Computed values

| Crystal | Symmetry | Case | Theory | Result |
|---|---|---|---|---|
| TaAsO5 | P4/nmm | using the TaPO5 cell parameters | HSE06 | mean distance to the nearest neighbour 1.692 Å; mean distance from the As site to its 4 nearest neighbours 1.646 Å |
| BaZrIr | P4/nmm | - | PBEsol | volume 26.9 Å³/atom |
| IrSb | P63/mmc | - | LDA | calculated band gap 0.00 eV |
| SrAlF6 | Fm-3m | - | LDA | bulk modulus 61 GPa |
| MnRh2Al3 | P4/mmm | - | PBEsol | volume 12.9 Å³/atom |
| ordered InP0.8As0.2 | I-4m2 | - | GFN1-xTB (tight binding) | bulk modulus 65 GPa |
| SrNi3ZnAl | P2/m | - | r2SCAN+SOC | volume 15.7 Å³/atom |
| BaCa2MgO | P4/mmm | - | MACE-MPA-0 (machine-learned potential) | volume 28.5 Å³/atom |
| PtNiCuAl3 | P3m1 | - | r2SCAN | resistivity times mean free path, ρλ (along c) 16.64 10⁻¹⁶ Ω m² |
| InGa2B2As5 | R3m | - | PBEsol | bulk modulus 79 GPa |
| NiSi | Pmmn | under +4.5% shear between [010] and [100] | BEEF-vdW | lowest optical phonon at the zone centre (negative if imaginary) 164.0 cm⁻¹ |
| TiAl3-type TaPt3 | - | - | MACE-MPA-0 (machine-learned potential) | bulk modulus 297 GPa |